First-principles data

## H2O/2OH defect from one additional water molecule in amorphous In-Ga-Zn-O (cation composition 2:1:3), mean over sites beside voids, Fermi level at the conduction band minimum, against water vapour
DD-PBE0 results
remark: a learned potential made the glass; not checked against measurements, and a related check on crystals missed; without dispersion
formation energy (charge 0, as two hydroxyls): -1.00 eV
formation energy (charge 0, as a whole molecule): -0.19 eV

## Mo((CH3)3CN)(N(CH3)2)2 adsorbed on Mo/N-terminated β-Mo2N(001)
rev-vdW-DF2 results
remark: this method missed its lab check
E_f (vs. Mo(s), CH4(g), NH3(g), H2(g)): 3.58 eV

## Ta((CH3)3CN)(N(CH3)2)2 adsorbed on Al-terminated Al3Ta(110)
rev-vdW-DF2 results
remark: this method missed its lab check
E_f (vs. Ta(s), CH4(g), NH3(g), H2(g)): 3.90 eV

## CN adsorbate on the Ni/Si-terminated NiSi(111) facet
RPBE//rev-vdW-DF2 results
remark: the same calculation in rev-vdW-DF2 missed its lab check
ΔEf (vs. CH4(g), NH3(g), H2(g)): 2.52 eV